r2SCAN ΔSCF on r2SCAN+rVV10 geometries predicts that an N atom (in C6H6N; bonded to H and C, and to C of the surface; accepting an H bond from O, donating an H bond to O) of reacted aniline (split into C7H9N (with CH3 from the slab, with no bond to the surface) and H (on O)) on α-cristobalite SiO2(101) with 4.9 OCH3 per nm² (coverage 0.61 per nm²) (remark: its lab check passed, but had no case like this; other products may be lower) has a N 1s core ionization energy (relative to the vacuum level of the surface with no adsorbate, calibrated using one experimental peak) of 403.97 eV.

DD-PBE0 on HSE06 geometries predicts that a defect pair of a Mg-on-Si substitution and a C-on-Si substitution in β-Si3N4 (charge -1, spin 1/2, about C1 symmetry, nucleus: Si with 4 N at 1.68 to 1.75 Å, 3.24 Å from the atom with the most spin) (remark: the isotropic part lacks core polarization) has a Si-29 contact hyperfine constant of 11.3 MHz and an axial component b of the ²⁹Si hyperfine tensor (A∥ = a + 2b) of -0.68 MHz.

r2SCAN+rVV10 on rescaled rev-vdW-DF2 geometries gives a single Hf-for-Si substitution in the terminating Co/Si plane of CoSi2(110) (remark: the same calculation in rev-vdW-DF2 missed its lab check on pure metals) a substitution energy E_sub (Hf on the Si site, elemental solid reference states) of -0.03 eV and an E_segr from a like site at 3.8 Å depth to this site (negative if exothermic) of -0.54 eV.

r2SCAN+rVV10//rev-vdW-DF2 predicts that H2O* → OH* + H* on Ru(10-15) with 2.4 Me-amd per nm² (1.69 nm² cell, Me-amd: N,N'-dimethylacetamidinate) (remark: not checked against measurements) has a ΔE_rxn (species adsorbed separately) of -0.78 eV.

G0W0@ωB97X-D3(BJ)//ωB97X-D3(BJ) gives gaseous PCl2(NEtMe) (name: dichloro(ethylmethylamino)phosphine) a binding energy of occupied level 7, counted from the highest, with levels of like energy grouped of 13.1 eV, a binding energy of occupied level 8, counted from the highest, with levels of like energy grouped of 13.5 eV, a binding energy of occupied level 9, counted from the highest, with levels of like energy grouped of 13.9 eV, a binding energy of occupied level 10, counted from the highest, with levels of like energy grouped of 14.3 eV, a binding energy of occupied level 11, counted from the highest, with levels of like energy grouped of 14.5 eV and a binding energy of occupied level 12, counted from the highest, with levels of like energy grouped of 15.1 eV.

DFT (r2SCAN) gives a defect pair of an O-on-C substitution and a Mg-on-Si substitution in 4H-SiC (4H polytype, charge 0, on the Si site with 4 C at 1.88 to 1.89 Å and the C site with 4 Si at 1.88 to 1.90 Å, atom: O with 3 Si at 1.91 to 1.92 Å and 1 Mg at 2.12 Å, part of the defect) an O Bader charge q (ground state) of -1.69 e.

a mean-field microkinetic model on optB88-vdW//rev-vdW-DF2 (worse than guessing on published processes) gives thermal ALD of MoSi2 on Mo/Si-terminated tetragonal MoSi2(110) from MoH2Cp2, then SiHCl3, then H2 (doses: 10 Pa for 2 s then 100 Pa for 10 s then 100 Pa for 10 s, with 5 s purges) (remark: this model missed its lab check; the precursor already loosens a ligand as it lands; the model has no sink for the precursor's carbon, so any that stays limits growth; some by-products' volatility is assumed; no growth of MoSi2, with solid C favoured; that may be false, as this functional puts deposition too far uphill) a net number of Mo atoms deposited per unit area per cycle at 400 °C of 0.00 atoms/nm² and a net number of Si atoms deposited per unit area per cycle at 400 °C of 0.00 atoms/nm².

harmonic transition-state theory on r2SCAN+rVV10//rev-vdW-DF2 predicts that the reaction HI* → H* + I* on Si-terminated PtSi(011) (axes b < a < c) precovered with 6.3 I per nm² (in-plane cell area 1.58 nm²) (remark: the same calculation in rev-vdW-DF2 missed its lab check on clean surfaces' barriers; the surface itself rearranges) has a lg(k_fwd/s⁻¹) at 200 °C of 3.1, a lg(k_fwd/s⁻¹) at 300 °C of 4.5, a lg(k_fwd/s⁻¹) at 400 °C of 5.6, a log10 of the reverse rate constant in s⁻¹ at 300 °C, per site at unit coverages of 6.2 and a log10 of the unblocked reaction probability per gas-surface encounter at 300 °C (no blocking by the layer) of -7.9.

rev-vdW-DF2 predicts that the band of the bend of SiH bonded to Ge and two Si (2 modes per cell) at the reacting site after the step SiH3CH3(g) → SiH2CH3* + H* (at two bonded surface atoms (bare Ge and bare Ge)) on otherwise H-covered Si(110) (1.3 nm² cell) (remark: not checked against measurements; the product may have lower forms) has an out-of-plane IR intensity per cell of 1.5 km/mol.

HISS gives a Sr-on-Hf substitution in ferroelectric orthorhombic HfO2 (total magnetic moment 1 μB for q = -1 and 0 μB for q = -2) (remark: one charge is never the lowest (negative U); this method missed its lab check) a (2−/1−) thermodynamic transition level above the valence band edge of 1.56 eV and a (2−/1−) thermodynamic transition level below the conduction band edge of 5.41 eV.

PBEsol ΔSCF on r2SCAN+rVV10 geometries predicts that a C atom (bonded to 3 H and N; one of 4 alike) of intact adsorbed SiMe2(NMe2)2 on bare InP(110) (coverage 0.68 per nm²) (remark: its lab check passed, but had no case like this) has a C 1s core ionization energy (relative to the vacuum level of the surface with no adsorbate, calibrated using one experimental peak) of 290.83 eV.

r2SCAN+rVV10 gives HCl adsorbed on bare IrO2(110) (coverage 0.83 per nm², reacted: split into Cl (on Ir) and H (on O), 1 Cl-H bond opened) (remark: the thin slab distorts) a nonlocal dispersion contribution to the adsorption energy of -0.20 eV.